Calculated properties

We ran r2SCAN meta-GGA on AlN (aluminum nitride) in P63mc (WZ, (11-20)[0001] shear loading, other σij = 0) (remark: past the first instability in r2SCAN) and found that its d(Al–N) of the most stretched bond at shear strain γ = 28% is 1.993 Å, its d(Al–N) of the most stretched bond at shear strain γ = 31.5% is 2.001 Å and its d(Al–N) of the most stretched bond at shear strain γ = 35% is 1.926 Å. We ran r2SCAN meta-GGA on a single H substituting for one O in amorphous In–Zn oxide of composition In:Zn = 1:1 (total charge +1, r(H–Zn) = 1.65 Å, r(H–In) = 1.82 Å, r(H···O) = 2.72 Å to the nearest O) (remark: a learned potential made the glass; this method's wavenumbers just missed their lab check) and found that its highest H vibrational frequency in the harmonic approximation is 1605 cm⁻¹ and its H Bader charge is -0.39 e. When wurtzite GaN alloyed with Li and Hf at 4.17% and 8.33% of the cation sites, respectively (no applied stress, one SQS realization with cell contents Ga42Hf4Li2N48) is calculated with HSE06 hybrid DFT (remark: not checked against measurements), the a-axis length is 3.221 Å and the unit-cell parameter c is 5.199 Å. When CHCN on Ni(111) is calculated with rev-vdW-DF2, the d_min(C–Ni), adsorbate C to surface Ni is 1.93 Å, the d_min(N–Ni), adsorbate N to surface Ni is 1.96 Å, the internal C-H bond length of the adsorbate is 1.10 Å, the intramolecular C–C bond length of the adsorbed species is 1.40 Å and the internal C-N bond length of the adsorbate is 1.27 Å. We ran PBEsol on r²SCAN+rVV10 geometries on Sc substituting for Al paired with O substituting for N at the 180° domain wall on (10-10) in wurtzite AlN (zigzag 180° wall of IDB* type, supercell charge +1, defect coordinates (0.333, 0.667, 0), (0.333, 0.667, 0.5) in the cell of the non-polar parent, A = 93 Å² per defect) (remark: not checked against measurements; uncorrected for its images' field, which can attract the wall) and found that its domain-wall binding energy of the defect (positive = bound) is 0.139 eV and its defect energy offset between the two domains, magnitude is 0.257 eV. When the gas-phase dissociative ionization e⁻ + SbH2(iPr) → SbH2⁺ + iPr + 2 e⁻ is calculated with CCSD(T)//ωB97X-D3(BJ) (remark: not checked against measurements), the 0 K thermochemical threshold energy is 10.73 eV. When the reaction O-[C3H9Si]* + AlMe2(OiPr) → O-AlMe(OiPr)* + [C3H9Si]Me (AlMe2(OiPr) = isopropoxodimethylaluminium) at a full inhibitor layer of (dimethylamino)trimethylsilane (bound by SiMe3(NMe2) + H* → SiC3H9* + C2H7N; 2.8 per nm²), less one molecule per cell, on amorphous SiO2 surface bearing 4.1 OH groups per nm² (lateral cell area 1.45 nm², under 10 Pa of gas) is calculated with transition-state theory on rev-vdW-DF2//r²SCAN+rVV10 (remark: not checked against measurements; one patch of a glass that a learned potential made; the slab has a lower form; with estimated vibrations), the log10 of the net turnover frequency in s⁻¹ at 150 °C, neglecting competing reactions is -12.7, the log10 of the net turnover frequency in s⁻¹ at 250 °C, neglecting competing reactions is -10.8 and the log10 of the net turnover frequency in s⁻¹ at 350 °C, neglecting competing reactions is -9.5. We ran ωB97M-V//ωB97X-D3(BJ) on gaseous BH(OH)⁻ (anion of: hydrido(hydroxo)boron) and found that its ground state multiplicity M is 1. When Ru growth on Ru(0001) by thermal ALD with alternating pulses of Ru(acac)3 and CH3CH2OH (doses: 10 Pa for 2 s then 100 Pa for 10 s, with 5 s purges, acac: acetylacetonate) is calculated with a mean-field microkinetic model on optB88-vdW//rev-vdW-DF2 (worse than guessing on published processes) (remark: this model missed its lab check; the model has no sink for the precursor's carbon, so any that stays limits growth; no growth of Ru, with solid C favoured; that may be false, as this functional puts deposition too far uphill), the net Ru deposition per ALD cycle at 100 °C is 0.00 atoms/nm², the net Ru deposition per ALD cycle at 200 °C is 0.00 atoms/nm², the net Ru deposition per ALD cycle at 300 °C is 0.00 atoms/nm² and the net Ru deposition per ALD cycle at 400 °C is 0.00 atoms/nm². When the reaction Bi (adatom) + As (top layer) → Bi (top layer) + As (adatom) (an adatom's exchange into the top layer) on GaAs(110) clean surface (1.35 nm² slab cell) is calculated with r²SCAN+rVV10 (remark: not checked against measurements), the energy change of the reaction is 0.84 eV. We ran transition-state theory on r²SCAN+rVV10 on the reaction Ru(CO)3(tmm·H)* + H2 → RuH(CO)3* + tmm·H2 on β-Si3N4(0001) with 6.0 OH and 6.0 NH per nm², carrying the product of O-H* + Ru(tmm)(CO)3 → O-Ru(CO)3(tmm·H)* (lateral cell area 1.50 nm², under 10 Pa of gas) (remark: not checked against measurements; the slab has a lower form; with estimated vibrations) and found that its base-10 logarithm of the Arrhenius A factor for reaction from the adsorbed precursor state in s⁻¹ at 250 °C is 10.6 and its log10[k(250 °C)/s⁻¹] for the adsorbed precursor state reacting is -0.5. We ran rev-vdW-DF2 on Rh(CH3C(O)CC(CH3)O) on the Al/Rh-terminated RhAl(110) surface and found that its d_min(Rh–Al), adsorbate Rh to surface Al is 2.29 Å, its shortest adsorbate-surface Rh-Rh bond length is 2.65 Å, its d_min(O–Al), adsorbate O to surface Al is 1.86 Å, its d_min(C–Rh), adsorbate C to surface Rh is 2.13 Å, its longest Rh–C bond in the adsorbed species is 2.37 Å and its internal Rh-H bond length of the adsorbate is 1.90 Å. We ran RPBE//r²SCAN+rVV10 on the etch step (*Ge)(*Si)(*SiH)SiH + H(g) → (*Ge)(*SiH)SiH2 + *Si• (H• breaking the Si-Si back bond; Ge in place of one of the site's Si neighbours) on silicon (100)-(2×1) with a single hydrogen on each dimer atom (lateral cell area of 1.18 nm²) (remark: not checked against measurements) and found that its reaction energy from the separated reactants to the product is -0.90 eV. We ran harmonic transition-state theory on optB88-vdW//rev-vdW-DF2 on the reaction Sc(Me-amd)Cp2* + H* → ScCp2* + HMe-amd* on Al/Sc-terminated Al3Sc(111) (HMe-amd: N,N'-dimethylacetamidine, Me-amd: N,N'-dimethylacetamidinate) (remark: the same calculation in rev-vdW-DF2 missed its lab check on barriers; only an estimate, as no saddle converged) and found that its log10 of the forward rate coefficient in s⁻¹ per surface site at 200 °C, for unit coverages of the reactants is -15.4, its log10 of the forward rate coefficient in s⁻¹ per surface site at 300 °C, for unit coverages of the reactants is -10.4, its log10 of the forward rate coefficient in s⁻¹ per surface site at 400 °C, for unit coverages of the reactants is -6.9 and its log10 of the reverse rate constant in s⁻¹ at 300 °C, per site at unit coverages is -6.0. We ran rev-vdW-DF2 on IrAl(110) slab with Al/Ir termination carrying adsorbed Al(acac)Cl2 (acac: acetylacetonate) (remark: this method missed its lab check on binding energies; some starts fell apart, so it may be short-lived) and found that its Gibbs adsorption energy within the harmonic approximation at 200 °C and 10 Pa is -0.18 eV, its Gibbs adsorption energy within the harmonic approximation at 300 °C and 10 Pa is 0.17 eV and its Gibbs adsorption energy within the harmonic approximation at 400 °C and 10 Pa is 0.50 eV. When Ta (tantalum) in Im-3m ((100) biaxial tension, equal in-plane strains, zero out-of-plane normal stress) is calculated with r2SCAN meta-GGA, the tension-positive in-plane direct stress along [010] at the highest stress reached is 6.43 GPa, the tension-positive in-plane direct stress at right angles to [010] at the highest stress reached is 6.43 GPa, the minimum Ta–Ta distance at maximum stress among atoms that are neighbors in the unstrained crystal is 2.89 Å and the d_max(Ta–Ta) at peak stress over the neighbour pairs of the undeformed lattice is 3.42 Å. When polar orthorhombic HfO2 (space group Pca2₁) ((011) thin film under +1% biaxial strain) is calculated with r²SCAN+rVV10 (remark: not checked against measurements), the a-axis length is 5.283 Å, the unit-cell parameter b is 5.020 Å and the unit-cell parameter c is 5.052 Å. We ran RPBE on the Ti adatom on Al/Ti-terminated L10 TiAl(110) (bulk-terminated surface) (remark: not checked against measurements; its lowest form is Ti on Al's site plus Al adatom; uses lower magnetic states in which it wasn't relaxed) and found that its effective formation energy at 300 °C relative to the stoichiometric bulk crystal is 1.49 eV. When a random O atom in amorphous phase of In-Ga-Zn-O with 1:3:6 cation stoichiometry (non-defective) is calculated with r²SCAN with a full core hole (remark: such values missed their lab check; a learned potential made the glass), the mean of 32 site-resolved O K-edge NEXAFS onsets (threshold of 0.25 Mb, spectra broadened by 1 eV and calibrated to the experimental peak of ZnO) is 532.32 eV, the O K-edge onset (σ = 0.25 Mb, 1 eV broadening, calibrated to expt. ZnO peak, min. of 32 sites) is 531.46 eV, the max E_onset of the O K edge (32 sites, σ_abs = 0.25 Mb, broadening 1 eV, aligned to exp. ZnO peak) is 533.26 eV, the site-to-site variation in the oxygen K-edge onset (1σ, 32 sites) is 0.43 eV, the mean O K-edge absorption threshold energy over the 4 sites coordinated to 2 Ga and 1 Zn (defined at 0.25 Mb, 1 eV broadening, energy axis calibrated on the measured ZnO peak) is 532.57 eV and the mean O K-edge absorption threshold energy over the 3 sites coordinated to 1 Ga and 2 Zn (defined at 0.25 Mb, 1 eV broadening, energy axis calibrated on the measured ZnO peak) is 532.31 eV. When [CuBr(H2O)4]⁺(aq) (square pyramidal, doublet) is calculated with ωB97M-V/SMD//B3LYP-D4 with no outer waters, the bond order between copper and bromine from Wiberg analysis is 0.41, the smallest WBI between Cu and a coordinated water molecule is 0.07 and the largest Cu–water Wiberg bond order is 0.18. We ran transition-state theory on PBE0-D3(BJ) on the gas-phase reaction TaH(OMe)4 → Ta(OMe)3 + MeOH (remark: not checked against measurements; the saddle lies below the separated products) and found that its lg(k∞/s⁻¹) at T = 200 °C is -12.0, its lg(k∞/s⁻¹) at T = 300 °C is -7.5 and its lg(k∞/s⁻¹) at T = 400 °C is -4.3. We ran r²SCAN with spin–orbit coupling on Pt2CdZn in P4/mmm (remark: not checked against measurements) and found that its SF, summed over both spins is 25.3 Å⁻², its Fermi velocity averaged over the Fermi surface is 11.5 ×10⁵ m/s and its DOS at EF is 0.232 states/(eV atom). When a Br atom (bonded to 3 Cu of the surface) of reacted HBr (split into Br (on Cu) and H (on Cu)) on Cu(111) (clean surface) (surface coverage 1.14 nm⁻²) is calculated with r²SCAN ΔSCF on r²SCAN+rVV10 geometries (remark: not checked against measurements; other products may be lower), the ΔBE(Br 3d5/2) vs. Br bonded to H in HBr(g) (adsorbate-free surface work function Φ added) is -3.79 eV, the initial-state component of the Br 3d5/2 binding energy shift with respect to Br bound to H in gaseous HBr, vacuum-referenced by adding the adsorbate-free surface's work function is 0.21 eV and the electronic relaxation part of the work-function-corrected bromine 3d5/2 XPS shift vs. Br attached to H in HBr vapour (Φ of the adsorbate-free surface added) is -4.00 eV. When ZrO2 in the tetragonal P42/nmc structure with Cr replacing 12.5% of the cations, charge-balanced by vacancies on 3.12% of the O sites (no applied stress, one SQS realization with cell contents Zr28Cr4O62) is calculated with r2SCAN meta-GGA (remark: the same calculation in r2SCAN+rVV10 missed its lab check; the tetragonal cell is distorted, and is tetragonal only on average), the energy above the polar orthorhombic phase (Pca2_1) is -16.1 meV per formula unit. When an O atom (in C2H6GaO; bonded to H and Ga, and to Zn of the surface) of the adsorbed product of the step O-GaEt2* + H2O → O-GaEt(OH)* + C2H6 (earlier: GaEt3 binds at O-H and loses Et as C2H6) on hydroxylated w-ZnO(0001) with a bridging OH coverage of 5.6 nm⁻² (surface coverage 0.92 nm⁻²) is calculated with r²SCAN on r²SCAN+rVV10 geometries (remark: the slab has an unscreened polarization field; the product may have lower forms), the ground-state Bader charge of O is -1.30 e, the O Bader charge (core-hole state, incl. hole charge) is -0.83 e and the change in adsorbate Bader electron population from the ground state to the core-hole state (overestimates electron transfer) is 0.25. When Sn on Ru's site in amorphous Ru37Ta37N26 (mean over sites) is calculated with PBEsol on r²SCAN geometries (remark: not checked against measurements; a learned potential made the glass; only 2 sites gave a value), the substitutional energy with respect to bulk tin and bulk ruthenium is 0.37 eV. When gaseous Cu(thd) (name: (2,2,6,6-tetramethyl-3,5-heptanedionato)copper) is calculated with PBE0-D3(BJ)//ωB97X-D3(BJ) (remark: not checked against measurements; the double hybrid and the other functionals disagree), the vertical IE is 7.54 eV and the adiabatic IE is 7.22 eV. When CaRu2Ge2 in I4/mmm (cell and coordinates from the r²SCAN meta-GGA) is calculated with r²SCAN with spin–orbit coupling, the Fermi velocity averaged over the Fermi surface is 4.20 ×10⁵ m/s. When the aqueous oxidation of the Si-Si bond of Si(OH)3-SiH3 (a cluster model of silicon) by H2O2 (no further explicit waters, etchant at 1 mol/L, multistep oxidation) is calculated with PBE0-D3(BJ)/SMD//B3LYP-D4 (remark: this method missed its lab check), the Δ‡G at 25 °C (greatest increase from the reactants or any preceding local minimum) is 121.3 kJ mol⁻¹ and the log10(k_Eyring/s⁻¹) per bond at 25 °C with 1 mol/L etchant is -8.5. We ran ωB97M-V//ωB97X-D3(BJ) on the gas-phase abstraction Zn(C2H5)2 + OH → Zn(C2H4)(C2H5) + H2O and found that its Eckart tunneling correction factor for the highest transition state at 100 °C is 1, its Eckart tunneling correction factor for the highest transition state at 200 °C is 1, its Eckart tunneling correction factor for the highest transition state at 300 °C is 1 and its Eckart tunneling correction factor for the highest transition state at 400 °C is 1. We ran rev-vdW-DF2 on NCCN* → 2 CN* on Mo(321) and found that its C–C separation in the transition state of the bond undergoing scission is 1.66 Å, its absolute value of the transition-state imaginary frequency, frozen slab is 200 cm⁻¹, its Bader charge on the adsorbate in the transition state (net) is -2.48 e and its zero-point energy contribution to the forward activation barrier is -0.03 eV. We ran PBE0-D3(BJ)//ωB97X-D3(BJ) on the dissociation of gas-phase TaF5(AsH3) on electron capture into neutral F and a loose fragment complex of overall formula TaF4(AsH3)⁻ (remark: not checked against measurements) and found that its 0 K thermochemical threshold energy is 4.43 eV.